Calculated properties

According to PET-OMat-S (machine-learned potential), HfRuNiSi2 (space group I-4m2) has a bulk modulus of 186 GPa.